Hg3SSe2 [P3m1], -1.6% uniaxial strain along [11-20]; Stillinger-Weber (force field); frequency of the lowest Γ-point optical mode (negative values denote imaginary frequencies) 22.81 cm-1
TiNbMoP3 [R3]; HSE06 hybrid DFT; frequency of the lowest Γ-point optical mode (negative values denote imaginary frequencies) 206.9 cm-1